MgSr<sub>2</sub>S<sub>3</sub> (space group P-3m1), neutral S vacancy (V<sub>S</sub>) (next to 3 Mg and 3 Sr), 24-atom host supercell, chemical potentials taken from the elemental phases; r²SCAN-L (remark: doubtful: it includes the strain energy of another functional's geometry); defect formation energy: 4.91 eV
rubidium copper trichloride (space group I4/mmm), neutral interstitial O atom (O<sub>i</sub>), 30-atom simulation cell; hybrid DFT (HSE06); calculated widest gap near the Fermi level: 1.990 eV; net spin moment of the cell: 0.000 μB; largest spin moment on one atom: 0.613 μB
zinc-blende HgSe (space group F-43m), Ca substituting for Hg, 1 in 16; hybrid DFT (HSE06); substitution energy: -3.06 eV
SnPdAg<sub>2</sub> (space group P-6m2); DFT (PBEsol); density of states within about 0.4 eV of the Fermi level: 0.486 states/eV per atom
Zn<sub>5</sub>Pd (space group P-62m), neutral Pd vacancy (V<sub>Pd</sub>), 36-atom simulation cell; DFT (r2SCAN); mean outward shift of the defect site's first shell of neighbours: -0.037 Å; largest shift of a host atom: 0.052 Å
WLi<sub>2</sub>F<sub>6</sub> (space group P-31m), neutral interstitial O atom (O<sub>i</sub>), 27-atom simulation cell; DFT-LDA; density of states within about 0.4 eV of the Fermi level: 0.581 states/eV per atom
In3Ga3PSb5 (space group Cm), neutral H interstitial, 36-atom cell; TM; calculated gap between filled and empty levels: 0.000 eV
Sr2CaPt8Pd (space group C2/m), neutral Pt vacancy (7-fold site), 36-atom cell, from the pure elements; MACE-MPA-0 (machine-learned potential); defect formation energy: 1.76 eV
Ni<sub>5</sub>TiAs (space group P4/mmm), neutral As-on-Ni antisite defect (As<sub>Ni</sub>) (10-fold site), 28-atom simulation cell; N12; density of states within about 0.4 eV of the Fermi level: 0.625 states/eV per atom
BiGaPt<sub>2</sub>Zr<sub>2</sub> (space group I-42d), (110) face, 11.2 Å thick film; DFT-LDA (remark: doubtful: it includes the strain energy of another functional's geometry); surface energy: 1.80 J/m2
YLaGeSe (space group R3m), (11-20) face, 8.4 Å thick film; hybrid DFT (HSE06) (remark: doubtful: the gap is so narrow that the bands may be crossed or inverted); calculated band gap: 0.14 eV
TiAgZn6 (space group P4/mmm), Sc substituting for Ti, 1 in 4; r²SCAN+SOC; density of states within about 0.4 eV of the Fermi level: 0.338 states/eV per atom
Al<sub>2</sub>NiRu<sub>2</sub>Nb (space group Amm2), (010) face, 8.4 Å thick film; r²SCAN+rVV10; density of states within about 0.2 eV of the Fermi level: 0.565 states/eV per atom
PtIrGe<sub>2</sub> (space group P2<sub>1</sub>/m); PET-MAD-S 1.6 (machine-learned potential); shear modulus (Hill average): 64.69 GPa; Young's modulus (Hill average): 168.8 GPa; Poisson's ratio (Hill average): 0.305; longitudinal speed of sound in a polycrystal: 4.103 km/s; transverse speed of sound in a polycrystal: 2.175 km/s; elastic Debye temperature: 286.2 K
Cs<sub>4</sub>HF<sub>3</sub> (space group Pm-3m), substitutional Cl impurity at the F site (Cl<sub>F</sub>), 1 out of 12; DFT (PBEsol); calculated widest gap near the Fermi level: 2.731 eV; calculated gap between filled and empty levels: 2.731 eV
CaZnAs (space group C2/m); PBEsol+U; mean electron mass: 0.38 m_e